Computed values

Within PBEsol, orthorhombic AlInBSb3(010) (Imm2) (6.2 Å thick layer) is found to have an electron work function of 4.7 eV.

Within optB88-vdW, neutral Ti on the Nb site (Ti(Nb)) in tetragonal Nb2TiSb (P4_2/mmc) (supercell of 32 atoms) is found to have a N(E) within ~0.4 eV of E_F of 1.142 states/eV per atom.

orthorhombic Zn3HgO4 (Pmn2_1) was studied in r2SCAN, where its cell parameter a equals 6.678 Å, its b-axis length equals 5.777 Å and its unit cell dimension c equals 5.411 Å.

Within PBEsol+D3, a neutral Sb vacancy defect (Vac(Sb)) (site 4 of 4) in trigonal In3AsSb2 (P3m1) (36-atom supercell, referenced to the pure elements) (remark: doubtful: it includes the strain energy of another functional's geometry) is found to have a ΔE_f of 2.3 eV.

monoclinic CuCo3Y8S4 (Cm) was studied in MACE-MPA-0 (machine-learned potential), where its volume per atom equals 21 Å^3/atom.

Hf2Ge (P-62m) was studied in r2SCAN, where its cell parameter a equals 7.342 Å and its unit cell dimension c equals 3.743 Å.

Neutral Se on the Sn site (Se(Sn)) (next to 1 S and 5 Se) in monoclinic Sn2Ge2SSe7 (Pm) (24-atom supercell, referenced to the pure elements) was studied in HSE06+D3(BJ) (remark: doubtful: it includes the strain energy of another functional's geometry), where its ΔE_f equals 2.2 eV.

Within PBEsol, tetragonal AgLaMgCa(110) (P4mm) (10.6 Å thick layer) is found to have a N(E) within ~0.2 eV of E_F of 0.915 states/eV per atom.

Within OFR2, the neutral Y self-interstitial (Y(i)) in orthorhombic Al3Zn2Y3 (Cmcm) (supercell of 48 atoms) is found to have a N(E) within ~0.4 eV of E_F of 0.637 states/eV per atom.

The (001) surface of FeSeS (P213) (13.8 Å film) was studied in HSE06, where its electron affinity equals 3.6 eV.

triclinic AgV2O6 (P-1) was studied in HSE06, where its maximum local spin moment equals 0.550 Bohr magnetons.

monoclinic Sn5Cu10Te13I2 (Cm) (intermediate pair) was studied in HSE06 (remark: doubtful: it includes the strain energy of another functional's geometry), where its pair interaction energy E_int (negative values indicate attraction) equals -1.076 eV.

A two-dimensional crystal of orthorhombic ScSe5 (Cmcm) (thickness of 2 layers) was studied in rVV10 (remark: doubtful), where its N(E) within ~0.2 eV of E_F equals 0.384 states/eV per atom.

Within HSE06, monoclinic Al12Ga9In3GeAs23 (Cm) (remark: doubtful) is found to have a calculated largest spacing between adjacent energy levels near the Fermi level of 1.331 eV.

Substitutional Bi on the Sn site (Bi(Sn)) in tetragonal SnCuPd2 (P4/mmm) (1-in-8 replacement) was studied in r2SCAN, where its cell parameter a equals 4.035 Å, its unit cell dimension c equals 3.819 Å, its average of the 12 shortest interatomic distances from the doping site equals 2.856 Å and its relative change in volume per atom equals 1.186 %.

A neutral Nb vacancy defect (Va(Nb)) (site 2 of 5) in tetragonal SnVNb14 (P4/mmm) (supercell of 32 atoms) was studied in vdW-DF2, where its N(E) within ~0.4 eV of E_F equals 1.128 states/eV per atom.